Calculated properties

tetragonal TaInLaKO₆ [P4mm]
functional: r2SCAN+rVV10
remark: doubtful
hole mass (harmonic mean over directions): 1.474 m_e

orthorhombic TiZrSr₂O₆ [Pmm2]
functional: rSCAN
remark: doubtful
hole mass (harmonic mean over directions): 1.465 m_e

tetragonal InPS₄ [I-4]
functional: DFT-LDA
remark: without LO-TO splitting
highest zone-center phonon: 545 cm-1

trigonal Ni₂K₂Ge₂O₇ [P-31m]
functional: PBE+U
largest spin moment on one atom: 1.800 μB